First-principles data

| Formula | Space group | System | Method | Remark | Result |
|---|---|---|---|---|---|
| Ba2CaB2S6 | C2/m | (100) surface, 9.9 Å film | HSE06 hybrid DFT | - | mean NN distance 2.148 Å; slab thickness between the outermost nuclei 9.734 Å; minimum interatomic distance 1.766 Å |
| Mg3La4Ag | P4/mmm | substitutional mercury on the silver site (HgAg), 1 in 4 | HSE06 hybrid DFT | - | substitution energy E_sub -0.6 eV |
| TaRuGe | P-6m2 | - | DFT (PBEsol) | - | V/N 15 A^3/atom |
| Mg14YMn | P-6m2 | neutral magnesium vacancy (VMg) (next to 10 Mg and 2 Y), 32-atom cell | PBEsol+DMFT | - | largest long-lived d-shell local moment in the paramagnetic state 3.393 μB; largest instantaneous d-electron local moment 3.497 μB |
| NbIr3 | Pm-3m | substitutional indium on the iridium site (InIr), 1 in 24 | DFT (PBEsol) | - | average DOS within approximately ±0.4 eV of the Fermi level 0.417 states/eV per atom |
| Ta9VGe6 | Amm2 | neutral tantalum on the germanium site (Ta_Ge) (site 1 of 4), 32-atom cell | HSE06 hybrid DFT | - | average DOS within approximately ±0.4 eV of the Fermi level 0.431 states/eV per atom |
| Y3Ru4Bi | C2/m | - | WC | - | computed E_gap 0.0 eV |
| TiPdAl | P63/mmc | - | EAM (force field) | - | C44 12.93 GPa; Poisson's ratio (Hill) 0.372; v_L (polycrystal) 4.638 km s⁻¹; transverse wave speed c_T in a polycrystalline solid 2.091 km s⁻¹; elastic Debye temperature θ_D 273.1 K |
| ScVP2O8 | C2/m | - | r2SCAN meta-GGA | - | net magnetic moment μ 0.2 Bohr magnetons per atom |
| (100) CaPtH4 surface | Immm | 3.9 Å film | TM | - | computed E_g (direct) 2.942 eV |
| YInSe2 | R3m | neutral In-on-Se antisite (3-fold site), 28-atom cell, from the pure elements | AM05 | doubtful: it includes the strain energy of another functional's geometry | formation energy 3.4 eV |
| In5AsSb4 | Cm | (010) surface, 9.1 Å film | r2SCAN+D3(BJ)-ATM | - | ionization potential 4.9 eV |
| W3SeS | Cmcm | - | OFR2 | - | average DOS within approximately ±0.4 eV of the Fermi level 0.731 states/eV per atom |
| Ga6Se5S | Cm | - | rVV10 | - | m_e* 0.08 mₑ |
| (010) ordered Ba1.5Sr1.5Mg surface | Immm | 8.9 Å film | HSE06 hybrid DFT | doubtful: it includes the strain energy of another functional's geometry | E_surf 0.4 J/m² |
| BaCa2MgSn2O8 | P-3 | - | HSE06 hybrid DFT | - | density 4.923 g/cc; mean NN distance 2.059 Å; a 5.717 Å; c-axis lattice parameter 7.237 Å; mean interatomic distance between tin and its 4 nearest neighbouring atoms 1.942 Å |